Relaxed structures from a DFT study of the ligand transfer F* + AlCl(CH3)2 → Cl* + AlF(CH3)2, which hands Cl to a top Hf atom (originally bonded to 5 F and 1 O) on amorphous HfO2 with 6.7 F per nm²

They can include metastable forms and reference structures, such as a clean host or a free molecule. Learned potentials proposed many of the starting structures, and made any amorphous part.

A slab (AlC2ClF8H12Hf28O55), relaxed in r2SCAN+rVV10 with the first 49 atoms held:
107
Lattice="11.0452 0 0 -0.3012 10.8186 0 0 0 30" pbc="T T F"
H 3.936 6.808 6
O 4.147 7.473 6.655
H 0.503 1.544 7.021
H 2.618 3.776 7.005
O 1.034 0.885 7.479
O 1.971 3.436 7.627
H 6.892 8.544 7.691
O 1.544 9.102 7.87
O 9.528 8.735 8.066
Hf 3.057 7.979 8.209
H 4.377 10.627 8.22
O 2.018 6.307 8.3
O 4.565 9.685 8.312
O 6.901 8.257 8.61
Hf -0.088 9.996 8.559
O 10.165 4.413 8.75
Hf 2.333 1.742 8.914
O 4.261 1.958 8.916
Hf 1.026 4.792 8.981
H 6.879 6.044 8.958
O 9.872 0.572 9.287
O 6.962 5.309 9.578
O 7.571 2.533 9.751
Hf 8.725 8.243 9.782
O 1.72 0.124 9.932
Hf 5.617 9.168 10.042
O 1.548 3.061 10.13
Hf 8.717 4.309 10.109
O 3.958 7.954 10.117
Hf 5.618 2.347 10.356
O 9.403 6.454 10.389
O 10.53 9.066 10.431
O 5.564 0.263 10.567
Hf 8.797 1.012 10.78
O 7.66 9.826 10.836
O 0.983 5.385 10.872
O 5.046 4.194 10.951
O 6.887 7.56 10.973
O 9.74 2.813 11.216
Hf 6.206 5.764 11.69
O 1.466 8.172 11.661
Hf 0.733 10.249 11.7
Hf -0.152 6.857 11.828
Hf 0.517 3.438 11.92
O 7.726 4.499 11.956
O 4.279 2.079 12.061
O 6.846 1.814 12.203
Hf 3.387 7.977 12.179
O 5.192 9.052 12.168
O 9.956 0.185 12.266
O 0.987 1.497 12.357
O 4.17 6.142 12.352
Hf 5.164 0.322 12.649
O 10.285 5.047 12.609
O 2.769 10.195 12.596
Hf 7.382 8.702 12.749
Hf 4.043 3.954 12.8
O 9.405 8.115 12.817
O 2.05 4.093 13.178
O 6.789 6.872 13.441
O 6.707 10.469 13.502
Hf 7.4 3.187 13.601
O 5.786 4.364 13.579
O 0.424 9.904 13.736
O 0.42 6.856 13.928
Hf 10.739 1.064 13.998
O -0.061 3.145 14.212
O 2.997 8.083 14.248
O 8.807 1.768 14.335
O 4.466 0.083 14.562
O 3.819 2.732 14.566
Hf 10.267 5.145 14.597
O 8.267 4.746 14.841
Hf 10.13 8.616 14.766
Hf 2.228 10.113 14.764
O 7.856 8.702 14.892
O 6.421 1.911 14.967
O 1.54 1.199 15.054
Hf 1.887 3.319 15.082
Hf 7.808 0.21 15.177
Hf 7.472 6.633 15.308
O 3.204 5.111 15.41
Hf 1.919 6.851 15.406
O 9.532 10.515 15.362
O 9.493 6.834 15.582
O 0.791 5.012 15.833
Hf 4.687 1.588 15.901
O 0.98 8.621 15.863
F 5.709 5.852 16.006
F 3.351 0.099 16.657
F 6.444 0.165 16.703
F 2.964 2.896 16.884
F 3.248 6.976 17.04
F 5.333 3.336 17.081
Hf 4.104 4.995 17.155
F 7.313 7.333 17.288
H 4.774 9 18.227
F 5.459 5.873 18.496
Al 6.526 7.258 18.917
Cl 2.649 4.816 19.01
C 5.4 8.825 19.106
H 5.978 9.738 19.275
H 8.389 5.716 19.77
H 4.722 8.717 19.958
C 7.881 6.611 20.142
H 8.657 7.36 20.324
H 7.462 6.355 21.119
